{"compound": "t-HfO₂ (112) slab in vacuum (P42/nmc, 8 cation layers)", "system": "indexed on a 3.6 × 3.6 × 5.2 Å cell, with 3 × (O added as a peroxide) on each face per 36 Å² cell", "method": "r2SCAN+rVV10", "remark": "not checked against measurements; only metastable; rough", "triplet–singlet energy difference (positive when the singlet is lower) [eV]": 3.4}